Computed values

Calculations on gaseous HfClBr⁻ (doublet, anion of: bromochlorohafnium) with ωB97X-D3(BJ) yield a Hirshfeld charge on the Hf atom of -0.25 e, a Hirshfeld charge on the Cl atom of -0.37 e, a Hirshfeld charge on the Br atom of -0.38 e, a Hirshfeld spin population on the Hf atom of 0.98, a Hirshfeld spin population on the Cl atom of 0.01 and a Hirshfeld spin population on the Br atom of 0.01.